tetragonal Mo2WPt12 (I4/m) was studied in BEEF-vdW (remark: doubtful: it includes the strain energy of another functional's geometry), where its enthalpy of formation equals -0.2 eV/atom.
Within TM, YInV2O8 (I-4m2) (remark: doubtful: it includes the strain energy of another functional's geometry) is found to have an enthalpy of formation of -2.6 eV/atom.
A two-dimensional crystal of trigonal Ag2HfCl6 (P-31m) (1-layer) was studied in r2SCAN+D3(BJ), where its enthalpy of formation equals -1.4 eV/atom.
Within DFT (r2SCAN), tetragonal Sc2NiGa (P4/mmm) is found to have an enthalpy of formation of -0.6 eV/atom.
Within hybrid DFT (HSE06), tetragonal ZrRu2Si2 (I4/mmm) (remark: doubtful: it includes the strain energy of another functional's geometry) is found to have an enthalpy of formation of -1.0 eV/atom.
Within DFT (r2SCAN), monoclinic LiMgLa2Au4Zn4 (C2/m) is found to have an enthalpy of formation of -0.6 eV/atom.
monoclinic MgHgCd6S4Se4 (Pm) was studied in PET-MAD-S 1.6 (machine-learned potential), where its enthalpy of formation equals -0.8 eV/atom.
NaCa3Bi2H (Immm) was studied in DFT-LDA (remark: doubtful: it includes the strain energy of another functional's geometry), where its enthalpy of formation equals -0.9 eV/atom.